formula; space group; case; method; remark; result
cubic Mg2Ge; -; (111) facet, film 7.4 angstroms in thickness; HSE06@PBE; -; EA 2.49 eV
Mg3SeO6; R-3; -; MACE-MPA-0+D3(BJ) (machine-learned potential); -; formation energy from the elements -2.19 eV atom⁻¹
ZrPI; -; neutral Zr-on-I antisite in a sheet, 36-atom cell; DFT (PBEsol); doubtful; ionization potential (IP) 5.17 eV
K2Se3; Cmc21; (110) facet, film 17.9 angstroms in thickness; HSE06@PBE; -; theoretical lowest direct band-gap energy E_dir 1.551 eV
Hf3SSe2Te3; P3m1; neutral Se vacancy (site 1 of 2), 36-atom cell, from the pure elements; SevenNet-l3i5 (machine-learned potential); doubtful: it includes the strain energy of another functional's geometry; defect formation enthalpy ΔH_f 3.44 eV
PdNiGaAs; Pmn21; silver at the palladium position, 1-in-8 replacement; r2SCAN meta-GGA; -; substitution energy E_sub 1.54 eV
InYAl2N4; P3m1; neutral indium vacancy, 32 atoms per supercell; B3LYP; -; "theoretical ε(lowest unoccupied) − ε(highest occupied) 1.371 eV; total magnetic moment per cell 3 μ_B; maximum spin magnetic moment on a single atom 0.553 μ_B"
HfZrO4; P-4m2; neutral Hf vacancy, 24-atom cell; HSE06 hybrid DFT; doubtful; theoretical maximum bandgap in the neighbourhood of the Fermi energy 2.278 eV
SnZrF6; P2/c; 2D sheet, 2L; rev-vdW-DF2; -; ionization potential (IP) 6.56 eV
face-centered cubic Ru; -; neutral vacancy, 27 atoms per supercell, pure elements as reference; PET-OMat-S (machine-learned potential); -; defect formation enthalpy ΔH_f 2.48 eV
WGeSi; I4mm; (110) facet, film 6.9 angstroms in thickness; DFT (PBE); -; workfunction 4.33 eV
Nb2CN; P3m1; (11-20) facet, film 9.8 angstroms in thickness; PET-OMat-S (machine-learned potential); -; surface formation energy 1.37 J m-2
InGaSbAs; R3m; (11-20) surface, 6.6 Å film; DFT (PBE); -; EA 4.55 eV
YAuZn4; P6/mmm; -; DFT (PBEsol); -; density of electronic states g(E) within roughly 0.2 eV on either side of the Fermi level 0.391 states/eV per atom
W2ReS6; Cm; -; PBE+D3(BJ); -; "a-axis lattice constant 12.22 Å; b lattice parameter 3.137 Å; c-axis lattice parameter 9.408 Å; ρ 8.057 g cm⁻³; mean nearest-neighbour distance 2.401 Å; β (conventional cell) 121.4 deg"
SrPbSiGeO6; Pmmm; -; DFT (PBEsol); -; average distance from Si to its 6 nearest neighbors 1.843 Å